DFT-r2SCAN run on (100)-oriented PtSbAs surface (Pca21) finished: surface formation energy = 1.00 J/m²
r2SCAN+rVV10 run on K3AgAl4O8 (P21), (210) surface finished: surface formation energy = 1.30 J/m²
DFT-r2SCAN run on (310)-oriented epsilon-Ti2N surface finished: surface formation energy = 2.61 J/m²
r2SCAN+rVV10 run on (110)-oriented TlYTe4 surface (P4/mcc) finished: surface formation energy = 0.43 J/m²
DFT-r2SCAN run on (11-20)-oriented Mn3Co2Ni surface (P-3m1) finished: surface formation energy = 2.33 J/m²
DFT-r2SCAN run on (112)-oriented ZrCoGe surface (Pnma) finished: surface formation energy = 1.98 J/m²
DFT-r2SCAN run on (100)-oriented PbO surface (Ibam) finished: surface formation energy = 0.05 J/m²
DFT-r2SCAN run on (114)-oriented Ga2Al2Sb3As surface (P-4m2) finished: surface formation energy = 0.62 J/m²